{"formula": "vanadium(II) oxide(100) surface", "sg": "P4/nmm", "case": "12.6 Å film", "xc": "HSE06", "N(E) within ~0.2 eV of E_F [states/eV per atom]": 0.216}
{"formula": "Cu2SnS2Se", "sg": "Cm", "case": "neutral Sn-on-Se antisite, 36-atom cell", "xc": "HSE06", "calculated widest gap in the density of states around E_F [eV]": 0.274, "calculated energy separation between the highest filled and lowest empty states [eV]": 0.274}
{"formula": "Ca6Ag16N", "sg": "Im-3m", "case": "neutral Ag vacancy (V_Ag) (12-fold site), 46-atom cell, from the pure elements", "xc": "HSE06", "remark": "doubtful: it includes the strain energy of another functional's geometry", "E_f [eV]": 0.8}
{"formula": "HfRhPtIn", "case": "(100) film, about 8 Å thick", "xc": "HSE06", "calculated band-gap energy [eV]": 0.0}
{"formula": "BaAlSnH", "sg": "P3m1", "xc": "HSE06", "mean atomic volume [Å3/atom]": 24}
{"formula": "La5AuSn2(100) surface", "sg": "Pbam", "case": "12.1 Å film", "xc": "WC", "N(E) within ~0.2 eV of E_F [states/eV per atom]": 1.042}
{"formula": "Ta2Mo2Si2BC5", "sg": "Cm", "case": "close pair", "xc": "rSCAN", "N(E) within ~0.4 eV of E_F [states/eV per atom]": 0.459}
{"formula": "Ru2CoAl3", "sg": "P4/mmm", "xc": "mTASK", "N(E) within ~0.2 eV of E_F [states/eV per atom]": 0.545}